Simulation summary

1. Mn3Fe8Si5 [Pm-3m], Mn and Si on each other's sites, charge: 0: r2SCAN defect formation energy E_form of a closely spaced antisite pair -0.01 eV
2. La2Nd2H [P4/mmm], La–Nd antisite pair, charge: 0: r²SCAN+rVV10 defect formation energy E_form of a closely spaced antisite pair -0.02 eV